Formula; Space group; Theory; Calculated minimum direct band gap [eV]
CaPdTe; F-43m; HSE06 hybrid DFT; 0.783